{"compound": "tetragonal BeH2", "space_group": "I-42d, No. 122", "method": "DD-r2SCANH", "theoretical maximum gap around the Fermi energy [eV]": 7.404, "theoretical E_LUMO − E_HOMO [eV]": 7.404}